DFT results

1. Cu2MgHfO4 in No. 58: r2SCAN+U incompressibility 135 GPa
2. CoNi2Pd in No. 123: r2SCAN average volume per atom 11.9 A^3/atom
3. Zn4SeS3 in No. 215, temperature: 300: HSE06 phonon thermal conductivity along c at 300 K from Boltzmann transport calculations with the HSE06 hybrid functional 20.14 W m-1 K-1
4. Zr6PtPb2 in P-62m: r2SCAN with the coupling to phonons Sommerfeld constant γ from r2SCAN 25.46 mJ/(mol K²)